GGA-PBEsol run on Mg1 O4 Zn3(010) surface (Cm), film thickness 8.1 Å finished: CBM depth below vacuum = 4.17 eV
vdW-DF-cx run on Mo2 O8 Zr1 (P-3m1), nanosheet, 3-layer finished: CBM depth below vacuum = 5.73 eV
GGA-PBEsol run on alpha-GeTe (R3m), (11-20) surface, 12.7 Å film finished: CBM depth below vacuum = 4.02 eV; vs experimental value: GeTe (R3m): electron affinity = 4.2 eV (2e+20 carriers per cm³, from Al-Al2O3-GeTe junction, tunnelling)
PBEsol+D3(BJ) run on Ag1 Au1 Te1(100) surface (Cmcm), film thickness 8.8 Å finished: CBM depth below vacuum = 4.15 eV